According to SevenNet-0 (machine-learned potential), monoclinic Zn2Si2As3Sb [C2] has a compression modulus of 62 GPa.
According to r2SCAN, tetragonal CsNa2BiSe4 [I-42m] has a compression modulus of 18 GPa.
According to PET-OMat-S (machine-learned potential), AuAg2 [Immm] has a compression modulus of 102 GPa.
According to r2SCAN, monoclinic Hf4Pt3Co [Pm] has a compression modulus of 183 GPa.
According to PET-OMat-S (machine-learned potential), cubic MgSn3N4 [Pm-3m] has a compression modulus of 133 GPa.
At the MACE-MPA-0 (machine-learned potential) level, monoclinic ruthenium(IV) oxide [C2/m] shows a compression modulus of 149 GPa. Measurements on RuO2 (P42/mnm) find a bulk modulus of 270 GPa.
According to PET-MAD-S 1.6 (machine-learned potential), hexagonal Sc3GeN2 [P63/mmc] has a compression modulus of 146 GPa.
At the MACE-MPA-0 (machine-learned potential) level, tetragonal TiNi6Bi [P4/mmm] shows a compression modulus of 159 GPa.
According to PET-OMat-S (machine-learned potential), tetragonal CrZr2NbN4 [I-4m2] has a compression modulus of 264 GPa.
At the HSE06 level, Ti3Ru2Al [P4/mmm] (on the lattice of Ti3Cu2Al) shows a compression modulus of 170 GPa.
According to rVV10, tetragonal Ca2CoO3Br [P4/nmm] has a compression modulus of 59 GPa.
At the r2SCAN level, TiCoNi2 [P4/mmm] shows a compression modulus of 205 GPa.